Task: estimate the r²SCAN result for the (103) surface of CaCuAl intermetallic (No. 74).
Answer: WF 3.13 eV

Task: estimate the r²SCAN result for the (110) surface of MgPtCd intermetallic (No. 216).
Answer: WF 4.01 eV

Task: estimate the r²SCAN result for a EuZr3C2N2(0001) slab (No. 166).
Answer: WF 2.41 eV

Q: What does r²SCAN give for the (001) surface of NaGdOs3Si3 (P4/nmm)?
A: The WF is 1.85 eV.